DFT results

BEEF-vdW predicts that Nb3CrAl2C2 (space group P3m1) has a density of states within about 0.2 eV of the Fermi level of 0.450 states/eV per atom.
DFT (PBEsol) predicts that AgIn5 (space group P4/mmm) has a density of states within about 0.2 eV of the Fermi level of 0.415 states/eV per atom.
DFT (PBEsol) gives ScFeC2 (space group Amm2) a density of states within about 0.2 eV of the Fermi level of 0.552 states/eV per atom, a mean Fermi velocity of 2.276 10⁵ m/s, a spin polarisation near the Fermi level of -26.37 % and a largest spin moment on one atom of 0.826 μB.
DFT (r2SCAN) predicts that HfSnS3Te (space group P3m1) has a density of states within about 0.2 eV of the Fermi level of 0.223 states/eV per atom.
optB86b-vdW gives HfMnCoPt (space group Pmmm) (-0.5% biaxial strain in the (001) plane) a density of states within about 0.2 eV of the Fermi level of 0.639 states/eV per atom, a mean Fermi velocity of 3.642 10⁵ m/s, a spin polarisation near the Fermi level of -64.40 % and a largest spin moment on one atom of 3.037 μB.
HISS+SOC gives Y2OsPt3Si4 (space group P-4m2) a density of states within about 0.2 eV of the Fermi level of 0.226 states/eV per atom.
hybrid DFT (HSE06) predicts that Ta3Co (space group Cmcm) (lattice fixed to that of Ta3Rh) has a density of states within about 0.2 eV of the Fermi level of 0.698 states/eV per atom, a spin polarisation near the Fermi level of 12.41 % and a largest spin moment on one atom of 1.907 μB.
TPSS gives MgIn (space group C2/m) a density of states within about 0.2 eV of the Fermi level of 0.426 states/eV per atom.
DFT (PBEsol) predicts that TiMo (space group Pmmn) has a density of states within about 0.2 eV of the Fermi level of 0.977 states/eV per atom, a shear modulus (Hill average) of 72.96 GPa, a Young's modulus (Hill average) of 192.7 GPa, a Poisson's ratio (Hill average) of 0.320, a longitudinal speed of sound in a polycrystal of 6.018 km/s and a transverse speed of sound in a polycrystal of 3.095 km/s.
DFT (PBEsol) predicts that CuSiF6 (space group R-3) has a density of states within about 0.2 eV of the Fermi level of 0.663 states/eV per atom, a spin polarisation near the Fermi level of -100 % and a largest spin moment on one atom of 0.780 μB.
hybrid DFT (HSE06) predicts that Zr3Ga3Al2 (space group Pmmm) (+1.5% equibiaxial strain in (100)) has a density of states within about 0.2 eV of the Fermi level of 0.391 states/eV per atom, an energy relative to the unstrained cell of 3.473 meV/atom and a mean in-plane stress, positive in tension of 2.068 GPa.
hybrid DFT (HSE06) gives WNi2 (space group C2/m) a density of states within about 0.2 eV of the Fermi level of 0.505 states/eV per atom, a shear modulus (Hill average) of 101.3 GPa, a Young's modulus (Hill average) of 269.8 GPa, a Poisson's ratio (Hill average) of 0.332, a longitudinal speed of sound in a polycrystal of 5.406 km/s and a transverse speed of sound in a polycrystal of 2.712 km/s.
SCAN predicts that Cd2Sn2STe3 (space group P4/mmm) has a density of states within about 0.2 eV of the Fermi level of 0.191 states/eV per atom.
optB88-vdW predicts that Cu6SiGe (space group Pmm2) (-3% uniaxial strain parallel to [100]) has a density of states within about 0.2 eV of the Fermi level of 0.269 states/eV per atom.
DFT-LDA gives Hf4InC2Bi (space group P-6m2) a density of states within about 0.2 eV of the Fermi level of 0.289 states/eV per atom.
DFT (r2SCAN) predicts that CrCo2Ge (space group P4/mmm) (under 6 GPa pressure) has a density of states within about 0.2 eV of the Fermi level of 0.383 states/eV per atom, a mean Fermi velocity of 3.145 10⁵ m/s, a spin polarisation near the Fermi level of 93.00 % and a largest spin moment on one atom of 2.142 μB.